Ca-Ir-In compound CaIrIn4 (Pmma, #51) / r²SCAN / lattice constant a 8.709 Å / lattice constant b 4.267 Å / lattice constant c 7.482 Å / density 8.260 g/cm³ / mean distance to the nearest neighbour 2.799 Å / shortest distance between two atoms 2.616 Å